Formula & System & Method & Remark & Maxwellian electron-impact ionization rate coefficient at Te = 2 eV [m³/s] & Maxwellian electron-impact ionization rate coefficient at Te = 3 eV [m³/s] & Maxwellian electron-impact ionization rate coefficient at Te = 5 eV [m³/s] & Maxwellian electron-impact ionization rate coefficient at Te = 10 eV [m³/s] \\
\hline
gaseous SbI2 & name: antimony diiodide & binary-encounter-Bethe (BEB) theory on Hartree-Fock orbitals with an ωB97M-V threshold & not checked against measurements & 1e-15 & 6.8e-15 & 3.5e-14 & 1.4e-13 \\
gaseous SeF6 & name: selenium hexafluoride & binary-encounter-Bethe (BEB) theory on Hartree-Fock orbitals with an ωB97M-V threshold & not checked against measurements; its ionization threshold is unsure & 7e-18 & 1.6e-16 & 2.4e-15 & 2.5e-14 \\
gaseous MoO2(OMe)2 & name: dimethoxodioxomolybdenum & binary-encounter-Bethe (BEB) theory on Hartree-Fock orbitals with an ωB97M-V threshold & not checked against measurements; Hartree-Fock's electronic state may differ from DFT's & 1.1e-16 & 1.3e-15 & 1.1e-14 & 7.4e-14 \\
gaseous tBuNHNH2 & name: tert-butylhydrazine & binary-encounter-Bethe (BEB) theory on Hartree-Fock orbitals with an ωB97M-V threshold & not checked against measurements & 3.2e-16 & 2.6e-15 & 1.8e-14 & 9.9e-14 \\